Simulation summary

MgO (Fm-3m), F on O's site next to a vacancy of Mg, charge 0, spin 1/2, about C4v symmetry, nucleus: Mg with 6 O at 2.01 to 2.23 Å, 2.23 Å from the atom with the most spin by hybrid DFT (HSE06) (remark: HSE06, which gave the structure, may spread the hole too far; the isotropic part lacks core polarization) => A_iso(²⁵Mg) 5.56 MHz, anisotropic ²⁵Mg hyperfine coupling constant b (A∥ = a + 2b) -0.83 MHz